Calculated properties

With DFT (PBEsol), we obtain for Ti₂TaNbB₈ (#47) a maximum distance from Nb to its first-shell neighbors of 2.428 Å.